First-principles data

We ran PBE0-D3(BJ) on the gas-phase reaction Pb(NEt2)2 → Pb(NEt2) + NEt2 (remark: not checked against measurements) and found that its ΔH_diss(298 K) of the bond is 171.9 kJ/mol and its reaction entropy change at 298 K, 1 bar is 196 J/(mol K).
We ran r2SCAN meta-GGA on O-site Cl in amorphous In-Zn mixed oxide ([In]:[Zn] = 1:3) (EF − E_CBM = 0, vs. ½Cl2 and ½O2) (remark: a learned potential made the glass; not checked against measurements; the sites that gave a value needn't be typical; some sites trap no further electrons; some of its traps are shallow in r2SCAN, and may ionise in a larger cell) and found that its standard deviation of the formation energy over sites, charge state -1 is 0.83 eV.
We ran r2SCAN meta-GGA on the Mo(Ru) defect in RuAl (Pm-3m) (remark: not checked against measurements) and found that its heat of solution of molybdenum (references: bulk Mo and bulk Ru) is 1.20 eV.
When interstitial Ag in InAl7N8 (Cm) (an ordered alloy) is calculated with r2SCAN meta-GGA (remark: this charge state isn't settled), the d_min(Ag–N), q = +2 is 2.06 Å and the d_min(Ag–N), q = 0 is 2.08 Å.
We ran optB88-vdW//rev-vdW-DF2 on Co(CH2CHCH2) adsorbed on Co/Si-terminated CoSi(100) (remark: the same calculation in rev-vdW-DF2 missed its lab check) and found that its formation energy (reference species: Co(s), CH4(g), H2(g)) is 2.37 eV.
When the Ir(Hf) defect in monoclinic HfO2 (most stable configuration of each charge state) is calculated with HSE06 hybrid DFT (remark: the spin is unsure; not checked against measurements), the trace of the relaxation volume tensor for q = +1, EF at the VBM is -5.4 Å^3, the relaxation volume for q = +1, EF at the CBM is -5.3 Å^3, the dE_f/dε_∥ ((001) biaxial strain, tension positive, charge state +1, EF = E_VBM) is 100 meV/% and the strain sensitivity of the charged-state formation energy at the VBM, q = +1, uniaxial tensile stress along [100], signed per unit tensile strain is 45 meV/%.
When the reaction Cl* + H* → HCl(g) (recombinative desorption) at neighbouring atoms of two dimers in one row (Si-Cl and Si-H) on Si(001)-(2×1) with spectator H adatoms and a single Sb atom buried directly below the reaction site (periodic surface cell, 2.36 nm²) is calculated with r2SCAN+rVV10, the ΔE_ZPE of activation is -0.12 eV.
We ran r2SCAN+rVV10 on a 4-layer stack of InSe in AbbA CaaC AbbA BccB stacking (anion positions in capital letters, lowest atomic plane first) (remark: not checked against measurements) and found that its layer 1 contribution to the CBM (layers counted from the bottom) is 20 %, its layer 2 contribution to the CBM (layers counted from the bottom) is 29 %, its layer 3 contribution to the CBM (layers counted from the bottom) is 30 % and its layer 4 contribution to the CBM (layers counted from the bottom) is 21 %.
When the Mg–In pair (neutral atoms, isolated) (lowest electronic state found, classical scattering, repulsive part of the potential, vs. center-of-mass energy) is calculated with scalar-relativistic MP2 (remark: not checked against measurements), the diffusion cross-section Q⁽¹⁾ at E = 100 eV is 3.70 Å², the diffusion cross-section Q⁽¹⁾ at E = 300 eV is 2.25 Å², the diffusion cross-section Q⁽¹⁾ at E = 1000 eV is 1.10 Å² and the diffusion cross-section Q⁽¹⁾ at E = 3000 eV is 0.524 Å².
We ran HSE06-D3(BJ)//r2SCAN+rVV10 on the etch step F2(g) → F (on a further Si and a further Si) + F (on the site's own Si), with the surface's Si-Si parted (the first reaction of F2 near the Si-Si dimer bond of (*Si)2(*SiH)SiH) on Si(100) 2×1 with both atoms of every dimer bearing one H (1.18 nm^2 surface supercell) (remark: not checked against measurements) and found that its reaction energy relative to the separated reactants is -5.69 eV.
When the reaction cyclo[CCCHCHCH]* → CHCHCHCC* on Al-terminated θ-CuAl2(001) is calculated with harmonic transition-state theory on optB88-vdW//rev-vdW-DF2 (remark: the same calculation in rev-vdW-DF2 missed its lab check on barriers), the log10 kr (s⁻¹) for the reverse reaction at 300 °C is 6.0.
We ran ωB97X-D3(BJ) on gaseous Nb(SH)3 (name: tris(sulfanyl)niobium) (remark: the neutral has a lower form) and found that its zero-point energy is 0.733 eV, its lowest harmonic vibrational frequency is 71 cm-1 and its ω_max (harmonic) is 2714 cm-1.